DD-r²SCANH run on LiFrS (space group #63) finished: calculated Eg = 4.05 eV
SevenNet-0 (machine-learned potential) run on ordered In0.75Ga0.25P0.5Sb0.5 (space group #160), (0001)-plane biaxial strain: +1.2% finished: volume = 30.0 Å^3/atom
HSE run on Cd3S2Se (space group #71), P = 0.5 GPa finished: maximum first-shell Cd–neighbour separation r_max = 2.824 Å, relative volume change = -0.644 %
GGA-PBEsol run on Al7AuSr2 (space group #115) finished: density of states within about 0.2 eV of the Fermi energy = 0.238 states/eV per atom
rVV10 run on ScGe2InSe5 (space group #156), lattice fixed to that of ScGe2BiSe5 (remark: without LO-TO splitting) finished: highest optical phonon frequency at Γ = 250 cm⁻¹
r²SCAN run on Cd3Sn2ZnO6 (space group C2) (remark: without LO-TO splitting) finished: highest optical phonon frequency at Γ = 559 cm⁻¹
r²SCAN+SOC run on TaRu5 (space group P4/mmm) finished: density of states within about 0.2 eV of the Fermi energy = 0.947 states/eV per atom
rev-vdW-DF2 run on TaTe2H (space group #160) finished: B0 = 43 GPa
r²SCAN run on ordered ZnAl0.5Ga0.5PO (space group #7) finished: average ε∞ = 6.814, mean long-wavelength refractive index = 2.611
BLYP run on PtSi4C4Sn (space group #156), ε_biax = +1.5% in the (11-20) plane, all other strains zero finished: density of states within about 0.2 eV of the Fermi energy = 0.147 states/eV per atom, strain energy per atom = 6.822 meV atom⁻¹, average in-plane stress (σxx + σyy)/2 (tensile > 0) = 5.213 GPa
r²SCAN run on InGaP2 (space group Cmmm) finished: volume = 24.2 Å^3/atom
PET-OMat-S (machine-learned potential) run on Bi4PtPd3Gd4 (space group #215) finished: volume = 25.9 Å^3/atom
GGA-PBEsol run on Ga2MgSe3Te (space group #1), uniaxially strained by +1.5% along [010], zero transverse strain (remark: without LO-TO splitting) finished: highest optical phonon frequency at Γ = 270 cm⁻¹
mBEEF run on NiRu5 (space group #187) finished: volume = 12.8 Å^3/atom
EV93 run on Li3HF2 (space group #71) finished: average ε∞ = 2.331, mean long-wavelength refractive index = 1.527
GGA-PBEsol run on ZnSn2O3 (space group #11) finished: ρ = 5.731 g/cm^3, mean nearest-neighbor separation = 2.062 Å, unit-cell edge length a = 7.236 Å, lattice parameter b = 3.231 Å, c lattice constant = 8.696 Å, cell angle beta (conventional cell) = 90.09 degrees